DFT results

- CaHg3Te4 (P-43m): DFT-HSE06 computed Eg^dir 0.82 eV
- ThHf2N4 (Cmcm): DFT-HSE06 computed Eg^dir 0.91 eV, computed Eg (with SOC) 0.42 eV
- CaGa4O7 (C2/c): DFT-HSE06 computed Eg^dir 4.52 eV
- olivine-type CaYGaO4: DFT-HSE06 computed Eg^dir 5.38 eV, ρ 4.44 g/cm3, energy above the convex hull of competing phases -21 meV/atom
- cubic perovskite cesium magnesium fluoride: DFT-HSE06 computed Eg^dir 9.09 eV
- Ag2CdSnTe4 (I-4): DFT-HSE06 computed Eg^dir 0.77 eV
- TmBiO3 (R3c): DFT-HSE06 (remark: 4f levels left out) computed Eg^dir 4.47 eV
- Cs16Hg7SnI8Br24 (Cm): HSEsol computed Eg^dir 2.77 eV, computed Eg (with SOC) 2.66 eV, ρ 4.55 g/cm3, energy above the convex hull of competing phases 12 meV/atom
- scandium tantalate (Cmmm): DFT-HSE06 computed Eg^dir 4.20 eV
- Te6O11Cl2 (Cmcm): DFT-HSE06 computed Eg^dir 4.20 eV, computed Eg (with SOC) 4.03 eV
- beta1-K2ThF6: DFT-HSE06 computed Eg^dir 9.05 eV, computed Eg (with SOC) 8.86 eV
- Al2SeS2 (I41md): r²SCAN+rVV10 computed Eg^dir 3.41 eV